Computed values

## WMoRu₆ (P3̄m1, #164), neutral Mo(W) center, supercell of 48 atoms
hybrid DFT (HSE06) results
electronic density of states near the Fermi level (within about 0.4 eV): 0.836 states/eV per atom

## Ba₃LaO₄(110) surface (Pmn2₁, #31), 11.5 Å thick film
DFT (r2SCAN) results
electronic density of states near the Fermi level (within about 0.2 eV): 0.372 states/eV per atom

## CsMnBiCl₆ (P312, #149), neutral V(Cl) center, supercell of 27 atoms
rVV10+U results
maximum local spin moment: 4.600 Bohr magnetons

## Ta₂PtPd₄(100) surface (C2/m, #12), 8.9 Å thick film
SOGGA results
electron work function: 4.52 eV

## Mg₅Zn (R32, #155)
HISS results
calculated energy band gap: 0.00 eV

## Li₂AuSn₂(001) surface (I4₁/amd, #141), 9.8 Å thick film
DFT (r2SCAN) results
specific surface energy: 0.99 J/m^2

## MgGa2SnN4 (Pm)
hybrid DFT (HSE06) results
unit-cell edge length a: 5.333 Å
cell length b: 3.292 Å
unit cell dimension c: 5.729 Å

## LaCu3Ge2 (P63/mmc), Si substituting for Ge, 1 in 12
DFT (PBEsol) results
substitution energy E_sub: -0.07 eV

## TiSnS₂Se₂ (P3̄m1, #164), neutral V(Ti) center, 54-atom supercell, elemental reference states
PET-OMat-S+D3(BJ) (machine-learned potential) results
formation energy E_f: 6.52 eV

## Sc₄GeTe₄(110) surface (C2/m, #12), 7.6 Å thick film
DFT (LDA) results
remark: doubtful: it includes the strain energy of another functional's geometry
specific surface energy: 1.10 J/m^2

## Hf₃ZrSe₁₂ (Cm, #8)
HSE06+D3 results
average distance between Hf and its 8 nearest neighbours: 2.747 Å
average distance between Zr and its 8 nearest neighbours: 2.764 Å

## YLuO3 (R3c), (11-20) surface, 11.4 Å film
r2SCAN+D3(BJ) results
specific surface energy: 1.66 J/m^2

## CsNaMgO₂ (C2/c, #15)
DFT (PBEsol) results
V/N: 16.7 Å3/atom

## anti-ThCr2Si2-type La₂BiO₂, Cl(O) center, on 1 of 10 sublattice sites
HSEsol results
remark: doubtful: the average over energy may be far from the value at the Fermi level itself, and can even change the other way
electronic density of states near the Fermi level (within about 0.4 eV): 0.074 states/eV per atom

## RhCu₇ (Fm3̄m, #225), neutral Cᵢ center, supercell of 32 atoms
LAK results
electronic density of states near the Fermi level (within about 0.4 eV): 0.341 states/eV per atom

## SnGe₆Si (R3m, #160)
DFT (LDA) results
electronic density of states near the Fermi level (within about 0.4 eV): 0.052 states/eV per atom